With DFT-r2SCAN, we obtain for Cs<sub>2</sub>Co<sub>3</sub>S<sub>4</sub> in Ibam, orthorhombic a density of 4.29 g/cm³, an energy above competing phases of -46 meV/atom and a cohesive energy of 3.90 eV/atom.
Calculations on a neutral O vacancy in Sr2La2O5 in Cmce with DFT-HSE06 yield a change of the net moment by a vacancy of 0.00 μB.
Calculations on Na<sub>3</sub>Ba<sub>3</sub>Au<sub>2</sub> in P-62m, hexagonal with DFT-r2SCAN yield a net magnetic moment of 0.00 μB/atom.
Calculations on simple cubic barium bismuthate with r2SCAN+rVV10 yield a density of 7.93 g/cm³, an energy above competing phases of 28 meV/atom, a cohesive energy of 4.71 eV/atom and a states at Fermi level of 0.16 per eV per atom. When BaBiO3 (orthorhombic) is measured, the density is 7.88 g/cm³.